DFT results

compound & symmetry & system & functional & volume [Å³ per atom] \\
\hline
TaPt2Se3Te3 & Cm, monoclinic & at 4 GPa & HSE06+D3(BJ) & 21 \\
La2CoPtC & P4/mmm & - & r2SCAN+rVV10 & 20 \\
COTe & R3m, rhombohedral & - & r2SCAN+D4 & 27 \\
LuSe2 & Pmmn, orthorhombic & - & PET-OMat-S (machine-learned potential) & 22 \\